r²SCAN gives Hf (P6/mmm) a vibrational free energy (50 K) of 19 meV/atom, a vibrational free energy (100 K) of 12 meV/atom, a vibrational free energy (200 K) of -15 meV/atom, a vibrational free energy (298 K) of -54 meV/atom, a vibrational free energy (600 K) of -219 meV/atom and a vibrational free energy (1000 K) of -497 meV/atom.
r²SCAN gives WNbCa2N5 (Cmc2_1) a vibrational free energy (50 K) of 69 meV/atom, a vibrational free energy (100 K) of 68 meV/atom, a vibrational free energy (200 K) of 59 meV/atom, a vibrational free energy (298 K) of 42 meV/atom, a vibrational free energy (600 K) of -44 meV/atom and a vibrational free energy (1000 K) of -214 meV/atom.
r²SCAN gives YP3O9 (C222_1) a vibrational free energy (50 K) of 98 meV/atom, a vibrational free energy (100 K) of 97 meV/atom, a vibrational free energy (200 K) of 89 meV/atom, a vibrational free energy (298 K) of 76 meV/atom, a vibrational free energy (600 K) of 4 meV/atom and a vibrational free energy (1000 K) of -141 meV/atom.
r²SCAN predicts that Sc2Se2S (C2/m) has a vibrational free energy (50 K) of 34 meV/atom, a vibrational free energy (100 K) of 31 meV/atom, a vibrational free energy (200 K) of 14 meV/atom, a vibrational free energy (298 K) of -13 meV/atom, a vibrational free energy (600 K) of -139 meV/atom and a vibrational free energy (1000 K) of -365 meV/atom.
r²SCAN gives Ru7Sr2O18 (P-1) a vibrational free energy (50 K) of 68 meV/atom, a vibrational free energy (100 K) of 67 meV/atom, a vibrational free energy (200 K) of 59 meV/atom, a vibrational free energy (298 K) of 43 meV/atom, a vibrational free energy (600 K) of -40 meV/atom and a vibrational free energy (1000 K) of -205 meV/atom.
r²SCAN predicts that MgCrO4 (C2/m) has a vibrational free energy (50 K) of 79 meV/atom, a vibrational free energy (100 K) of 78 meV/atom, a vibrational free energy (200 K) of 69 meV/atom, a vibrational free energy (298 K) of 53 meV/atom, a vibrational free energy (600 K) of -28 meV/atom and a vibrational free energy (1000 K) of -188 meV/atom.
r²SCAN predicts that Sc2Se3O9 (P6_3/m) has a vibrational free energy (50 K) of 68 meV/atom, a vibrational free energy (100 K) of 66 meV/atom, a vibrational free energy (200 K) of 54 meV/atom, a vibrational free energy (298 K) of 36 meV/atom, a vibrational free energy (600 K) of -57 meV/atom and a vibrational free energy (1000 K) of -235 meV/atom.
r2SCAN+U+rVV10 predicts that Ta2CrF12 (P-1) has a vibrational free energy (50 K) of 54 meV/atom, a vibrational free energy (100 K) of 51 meV/atom, a vibrational free energy (200 K) of 36 meV/atom, a vibrational free energy (298 K) of 13 meV/atom, a vibrational free energy (600 K) of -97 meV/atom and a vibrational free energy (1000 K) of -298 meV/atom.
r2SCAN+rVV10 predicts that AsI3 (R-3) has a vibrational free energy (50 K) of 14 meV/atom, a vibrational free energy (100 K) of 4 meV/atom, a vibrational free energy (200 K) of -31 meV/atom, a vibrational free energy (298 K) of -78 meV/atom, a vibrational free energy (600 K) of -266 meV/atom and a vibrational free energy (1000 K) of -576 meV/atom.
r2SCAN+U gives Mn5O8 (C2/m) a vibrational free energy (50 K) of 74 meV/atom, a vibrational free energy (100 K) of 73 meV/atom, a vibrational free energy (200 K) of 67 meV/atom, a vibrational free energy (298 K) of 54 meV/atom, a vibrational free energy (600 K) of -19 meV/atom and a vibrational free energy (1000 K) of -172 meV/atom.
r2SCAN+U+rVV10 gives NH4Co(HCO2)Cl2 (C2/c) a vibrational free energy (50 K) of 178 meV/atom, a vibrational free energy (100 K) of 177 meV/atom, a vibrational free energy (200 K) of 167 meV/atom, a vibrational free energy (298 K) of 152 meV/atom, a vibrational free energy (600 K) of 79 meV/atom and a vibrational free energy (1000 K) of -58 meV/atom.
r2SCAN+U predicts that Cr2O(PO4) (C2/c) has a vibrational free energy (50 K) of 87 meV/atom, a vibrational free energy (100 K) of 86 meV/atom, a vibrational free energy (200 K) of 79 meV/atom, a vibrational free energy (298 K) of 66 meV/atom, a vibrational free energy (600 K) of -5 meV/atom and a vibrational free energy (1000 K) of -153 meV/atom.
r²SCAN predicts that Mg2MnAl3S8 (R-3m) has a vibrational free energy (50 K) of 47 meV/atom, a vibrational free energy (100 K) of 45 meV/atom, a vibrational free energy (200 K) of 34 meV/atom, a vibrational free energy (298 K) of 13 meV/atom, a vibrational free energy (600 K) of -90 meV/atom and a vibrational free energy (1000 K) of -285 meV/atom.
r2SCAN+rVV10 gives Sn2TlCl5 (I4/mcm) a vibrational free energy (50 K) of 18 meV/atom, a vibrational free energy (100 K) of 10 meV/atom, a vibrational free energy (200 K) of -21 meV/atom, a vibrational free energy (298 K) of -63 meV/atom, a vibrational free energy (600 K) of -237 meV/atom and a vibrational free energy (1000 K) of -528 meV/atom.
r²SCAN predicts that SnRhCa2O6 (P2_1/c) has a vibrational free energy (50 K) of 63 meV/atom, a vibrational free energy (100 K) of 61 meV/atom, a vibrational free energy (200 K) of 53 meV/atom, a vibrational free energy (298 K) of 37 meV/atom, a vibrational free energy (600 K) of -49 meV/atom and a vibrational free energy (1000 K) of -219 meV/atom.
r²SCAN gives IrZnF6 (R-3) a vibrational free energy (50 K) of 51 meV/atom, a vibrational free energy (100 K) of 49 meV/atom, a vibrational free energy (200 K) of 36 meV/atom, a vibrational free energy (298 K) of 15 meV/atom, a vibrational free energy (600 K) of -91 meV/atom and a vibrational free energy (1000 K) of -287 meV/atom.
r2SCAN+U predicts that VTiO4 (C2/m) has a vibrational free energy (50 K) of 75 meV/atom, a vibrational free energy (100 K) of 74 meV/atom, a vibrational free energy (200 K) of 67 meV/atom, a vibrational free energy (298 K) of 54 meV/atom, a vibrational free energy (600 K) of -21 meV/atom and a vibrational free energy (1000 K) of -175 meV/atom.
r2SCAN+rVV10 predicts that AgSbS (Pnma) has a vibrational free energy (50 K) of 24 meV/atom, a vibrational free energy (100 K) of 16 meV/atom, a vibrational free energy (200 K) of -12 meV/atom, a vibrational free energy (298 K) of -51 meV/atom, a vibrational free energy (600 K) of -215 meV/atom and a vibrational free energy (1000 K) of -492 meV/atom.
r²SCAN predicts that ReBaH9 (P6_3/mmc) has a vibrational free energy (50 K) of 180 meV/atom, a vibrational free energy (100 K) of 178 meV/atom, a vibrational free energy (200 K) of 171 meV/atom, a vibrational free energy (298 K) of 160 meV/atom, a vibrational free energy (600 K) of 106 meV/atom and a vibrational free energy (1000 K) of -4 meV/atom.
r2SCAN+U predicts that SnMn2Sr2O8 (C2/m) has a vibrational free energy (50 K) of 67 meV/atom, a vibrational free energy (100 K) of 66 meV/atom, a vibrational free energy (200 K) of 58 meV/atom, a vibrational free energy (298 K) of 43 meV/atom, a vibrational free energy (600 K) of -40 meV/atom and a vibrational free energy (1000 K) of -206 meV/atom.
r²SCAN gives Bi2Sr2O5 (Pnma) a vibrational free energy (50 K) of 47 meV/atom, a vibrational free energy (100 K) of 43 meV/atom, a vibrational free energy (200 K) of 27 meV/atom, a vibrational free energy (298 K) of 1 meV/atom, a vibrational free energy (600 K) of -116 meV/atom and a vibrational free energy (1000 K) of -329 meV/atom.
r²SCAN gives MgNa2GeO4 (Pc) a vibrational free energy (50 K) of 66 meV/atom, a vibrational free energy (100 K) of 65 meV/atom, a vibrational free energy (200 K) of 56 meV/atom, a vibrational free energy (298 K) of 39 meV/atom, a vibrational free energy (600 K) of -48 meV/atom and a vibrational free energy (1000 K) of -219 meV/atom.
r2SCAN+U predicts that ZrCrSbO6 (P4_2nm) has a vibrational free energy (50 K) of 73 meV/atom, a vibrational free energy (100 K) of 72 meV/atom, a vibrational free energy (200 K) of 66 meV/atom, a vibrational free energy (298 K) of 52 meV/atom, a vibrational free energy (600 K) of -24 meV/atom and a vibrational free energy (1000 K) of -179 meV/atom.
r²SCAN predicts that Mn (I-43m) has a vibrational free energy (50 K) of 32 meV/atom, a vibrational free energy (100 K) of 29 meV/atom, a vibrational free energy (200 K) of 12 meV/atom, a vibrational free energy (298 K) of -17 meV/atom, a vibrational free energy (600 K) of -145 meV/atom and a vibrational free energy (1000 K) of -376 meV/atom.